Simulation summary

Hf₃Ru₃SiP₂ (space group P6̄2m, #189)
functional: r2SCAN
electrons per atom (filled shells, P 3p): 3.6
band centre from the Fermi level (filled shells, P 3p): -5.26 eV

Ta3Nb2B6 (space group Cmmm)
functional: r2SCAN
shear modulus: 224 GPa
Young's modulus: 536 GPa
Poisson ratio: 0.20
density: 11.2 g/cm³
hydrostatic bulk modulus: 295 GPa
universal anisotropy index: 0.10

Sc₃Zn₂In₄ (space group C2/m, #12)
functional: r2SCAN
mean interband ε2 from 800 to 2500 nm: 27

Cs₂AgPbF₆ (space group Fm3̄m, #225)
functional: r2SCAN
plasma frequency: 2.27 eV
rms Fermi velocity: 4.95 ×10⁵ m/s
resistivity times mean free path: 47.4 ×10⁻¹⁶ Ω m²

Pd₁₅AuIn₄ (space group P4/mmm, #123)
functional: r2SCAN
volume: 15.9 Å³ per atom

Rb3Ca2H7 (space group I4/mmm)
functional: HSE06
calculated least direct gap: 4.36 eV
calculated band gap with spin-orbit coupling: 4.36 eV

HoYAc2O6 (space group P21/c)
functional: r2SCAN
energy of formation: -3.77 eV per atom

Ac₂BiN (space group P4/nmm, #129)
functional: r2SCAN+rVV10
energy above hull: 0.0 meV/atom
cohesive energy: 5.16 eV/atom
density: 9.19 g/cm³
formation energy with spin-orbit coupling: -1.395 eV/atom

NaNpH₂Cl₈ (space group P1̄, #2)
functional: r2SCAN+rVV10
mean Bader charge (Na): 0.89 e
mean Bader charge (Np): 2.37 e
mean Bader charge (H): 0.35 e
mean Bader charge (Cl): -0.50 e

BaMg₂As₂ (space group I4/mmm, #139)
functional: r2SCAN+rVV10
bulk modulus: 46 GPa

In₂CrTe₄ (space group P3̄m1, #164)
functional: r2SCAN+rVV10
nearest neighbours (In–Te): 2.77 Å
nearest neighbours (Cr–Te): 2.84 Å

Ca₂Cr₂O₇ (space group P1̄, #2)
functional: r2SCAN+U
magnetisation: 0.16 T

SrCaY₂Se₄ (space group P2/m, #10)
functional: r2SCAN+rVV10
absorption of a small sphere in water (400 to 700 nm): 11 μm²/μm³
absorption of a small sphere in water (700 to 1350 nm): 34 μm²/μm³

La₂Pd₃AuAs₄ (space group P4̄m2, #115)
functional: r2SCAN
states at the Fermi level per eV per atom of its element (La 5d): 0.32
states at the Fermi level per eV per atom of its element (La 4f): 0.12
states at the Fermi level per eV per atom of its element (Pd 4d): 0.27
states at the Fermi level per eV per atom of its element (Au 5d): 0.11
states at the Fermi level per eV per atom of its element (As 4s): 0.036
states at the Fermi level per eV per atom of its element (As 4p): 0.32

BaPd₂P (space group I4₁/amd, #141)
functional: r2SCAN+rVV10
states at the Fermi level per eV per atom of its element (Ba 5d): 0.15
states at the Fermi level per eV per atom of its element (Pd 4d): 0.21
states at the Fermi level per eV per atom of its element (P 3p): 0.44

GdAgO₂ (space group P6₃/mmc, #194)
functional: r2SCAN
energy above hull: 4 meV/atom
cohesive energy: 5.52 eV/atom
density: 7.16 g/cm³

ScTi₄Ni₅ (space group P4/mmm, #123)
functional: r2SCAN
nearest neighbours (Ti–Ni): 2.49 Å
nearest neighbours (Sc–Ni): 2.86 Å

Pt₂Cu₅B (space group Pbam, #55)
functional: r2SCAN
resistivity times mean free path along worst axis: 12.7 ×10⁻¹⁶ Ω m²

MnCu3Au2 (space group Fddd)
functional: r2SCAN
sizes of spin moments (with spin-orbit coupling, Mn): 4.08 μB

Mg4HfAg5 (space group P4/mmm)
functional: r2SCAN
remark: metallic, and in good metals electrons carry most of the heat
bulk over shear modulus: 2.51
longitudinal sound speed: 4.03 km/s
transverse sound speed: 2.06 km/s
mean sound speed: 2.30 km/s
Debye temperature: 260 K
minimum lattice thermal conductivity: 0.65 W/(m K)

TiZn (space group Pmma, #51)
functional: r2SCAN
permittivity at 633 nm (ε1): 4.6
permittivity at 633 nm (ε2): 25

BaAu₈Zn₄ (space group I4/mmm, #139)
functional: r2SCAN
electrons per atom (filled shells, Ba 5p): 6.0
band centre from the Fermi level (filled shells, Ba 5p): -13.33 eV
electrons per atom (filled shells, Au 5d): 9.8
band centre from the Fermi level (filled shells, Au 5d): -4.66 eV
electrons per atom (filled shells, Zn 3d): 10
band centre from the Fermi level (filled shells, Zn 3d): -7.83 eV

Th2Hg3Sn3 (space group Pmmm), 119Sn Mössbauer spectrum
functional: r2SCAN
mean isomer shift against CaSnO3 or SnO2: 2.32 mm/s

Ti₃TaW (space group C2/m, #12)
functional: r2SCAN
reflectance (450 nm): 47 %
reflectance (550 nm): 50 %
reflectance (633 nm): 54 %
reflectance (650 nm): 55 %

Ag₃SbS₄ (space group Pmn2₁, #31)
functional: r2SCAN shifted to the HSE06 gap
refractive index at 589 nm (along a): 2.80
refractive index at 589 nm (along b): 2.92
refractive index at 589 nm (along c): 2.93

MgCr₂HfS₆ (space group R3, #146)
functional: r2SCAN
elastic constant (C11): 149 GPa
elastic constant (C12): 61.1 GPa
elastic constant (C13): 63.9 GPa
elastic constant (C33): 141 GPa
elastic constant (C44): 53.6 GPa
elastic constant (C14): -8.5 GPa

La3AsTe2 (space group Immm)
functional: r2SCAN+rVV10
interband ε2 (0.5 eV): 13
interband ε2 (0.75 eV): 6.3
interband ε2 (1 eV): 2.2
interband ε2 (1.25 eV): 1.3
interband ε2 (1.5 eV): 1.5
interband ε2 (2 eV): 2.1

Y₂ZrPd₉ (space group P4/mmm, #123)
functional: r2SCAN
remark: metallic, and in good metals electrons carry most of the heat
bulk over shear modulus: 2.17
longitudinal sound speed: 4.91 km/s
transverse sound speed: 2.62 km/s
mean sound speed: 2.93 km/s
Debye temperature: 340 K
minimum lattice thermal conductivity: 0.86 W/(m K)

Ca3SbP (space group P21/c)
functional: r2SCAN+rVV10
volume: 28.0 Å³ per atom

HfTi₂Fe₄As₄ (space group Pm, #6)
functional: r2SCAN
nearest neighbours (Fe–As): 2.41 Å
nearest neighbours (Ti–As): 2.53 Å
nearest neighbours (Hf–As): 2.69 Å

Na₂(H₆TeO₆)(SO₄) (space group Cc, #9)
functional: r2SCAN
electrons per atom (filled shells, S 3p): 1.2
band centre from the valence band top (filled shells, S 3p): -5.72 eV
electrons per atom (filled shells, O 2p): 5.0
band centre from the valence band top (filled shells, O 2p): -3.00 eV

AgBi₅Te₈ (space group F4̄3m, #216)
functional: r2SCAN+rVV10
elastic constant (C11): 46.8 GPa
elastic constant (C12): 40.0 GPa
elastic constant (C44): 6.2 GPa